Simulation summary

* wolframite-type NbScO4 in P2/c, Sn atom occupying a Nb lattice site, 1 of 8 replaced: optB88-vdW net spin moment of the cell 0.999 μB, largest spin moment on one atom 0.182 μB